First-principles data

Within HSE06 ΔSCF on r2SCAN geometries, a carbon dopant on an oxygen site in monoclinic ZrO2 [P21/c] (charge -2, on the O site with 4 Zr at 2.15 to 2.27 Å, atom: Zr with 6 O at 2.09 to 2.30 Å and 1 C at 2.12 Å, 2.1 Å from the defect) (remark: such values missed their lab check, which had only other elements) is found to have a Zr 3d BE shift vs. pristine crystal of -1.60 eV.